Calculations on K impurity at the Σ9 (221)[1-10] symmetric tilt grain boundary in face-centered cubic Au (substituting for Au 3.1 Å from the boundary plane, one solute atom per 0.77 nm²) with r²SCAN (remark: this method missed its lab check) yield a solute binding energy relative to a substitutional site in bulk Au, negative if bound of -0.55 eV.